Calculated properties

| Compound | System | Theory | Remark | Result |
|---|---|---|---|---|
| cluster of 6 Ru atoms on Ta(110) | most stable configuration found, no reaction with the surface | r2SCAN+rVV10 | this method missed its lab check | Eb = [n E_adatom/slab − E_cluster/slab − (n − 1) E_slab]/n -0.13 eV; reaction energy for cluster(N) → cluster(N−1) + isolated adatom, all adsorbed -0.17 eV; E_f/atom, referenced to the bulk metal -0.11 eV; average binding energy per atom of the supported cluster, free-atom reference (positive = bound) 6.78 eV; fragmentation energy into adsorbed clusters of 4 and 2 atoms -0.07 eV; fragmentation energy into adsorbed clusters of 3 and 3 atoms 0.01 eV |
| a 3-atom Bi cluster on bare cubic TaN(100), distorted | lowest form found, unreacted with the surface | RPBE | the same calculation in r2SCAN+rVV10 missed its lab check; a soft, vacancy-free slab, unlike the real crystal | Eb = [n E_adatom/slab − E_cluster/slab − (n − 1) E_slab]/n 0.44 eV; reaction energy for cluster(N) → cluster(N−1) + isolated adatom, all adsorbed 0.68 eV; average binding energy per atom of the supported cluster, free-atom reference (positive = bound) 2.51 eV |
| a 5-atom Ir cluster on a free monolayer of MoS2, with one top S in 16 missing | lowest form found, unreacted with the surface | r2SCAN+rVV10 | this method missed its lab check; each separated part has a vacancy of its own; rests on an intact structure that is metastable against reacting with the surface | Eb = [n E_adatom/slab − E_cluster/slab − (n − 1) E_slab]/n -0.15 eV; reaction energy for cluster(N) → cluster(N−1) + isolated adatom, all adsorbed -0.81 eV; fragmentation energy into adsorbed clusters of 3 and 2 atoms 0.45 eV |
| Rh6 cluster adsorbed on the clean (-111) surface of monoclinic HfO2 | most stable configuration found, no reaction with the surface | r2SCAN+rVV10 | this method missed its lab check; rests on an intact structure that is metastable against reacting with the surface | Eb = [n E_adatom/slab − E_cluster/slab − (n − 1) E_slab]/n 1.22 eV; reaction energy for cluster(N) → cluster(N−1) + isolated adatom, all adsorbed 1.31 eV |